DFT results

When a CTiV(110) slab in I41md (thickness t = 6.4 Å) is calculated with mBEEF, the density of electronic states g(E) within roughly 0.2 eV on either side of the Fermi level is 0.817 states/eV per atom.
We ran DFT-PBEsol on MgYAuAg in F-43m (remark: without LO-TO splitting) and found that its highest-frequency Γ mode without LO–TO splitting is 213 1/cm.
When CNi6Zn2 in P4/mmm is calculated with PBEsol+DMFT, the largest long-lived d-shell local moment in the paramagnetic state is 0.127 μ_B, the max. instantaneous d moment is 1.012 μ_B and the quasiparticle mass enhancement factor m*/m_b is 1.549.
When ordered Fe5Sn0.5Si0.5 in C2/m is calculated with DFT-PBEsol, the volume is 11.5 Å3/atom.